First-principles data

formula & space group & functional & remark & magnetization M [Bohr magnetons per atom] \\
\hline
Y3SiO & Pnma & r2SCAN & the magnetic order is undecided & 0.20 \\